Calculated properties

compound  case  functional  remark  Bader charge of C (ground state) [e]  Bader charge of C (with the core hole, counting its charge) [e]  adsorbate's gain of Bader electrons with the core hole (which overstates the charge transfer)  range of the initial-state C 1s shifts over the like atoms (highest less lowest) [eV]
hydroxylated anatase TiO2(001) surface (4.7 terminal OH/nm²)  C atom (in C11H24HfN3; bonded to H, 2 C and Hf; one of 5 alike) of reacted HfCp(NMe2)3 (turned into C11H24HfN3 (with H from the slab, on O)), surface concentration Γ = 0.78 nm⁻²  r²SCAN on r²SCAN+rVV10 geometries  the real surface's full reconstruction is left out; other products may be lower  -0.20  -1.28  0.09  0.17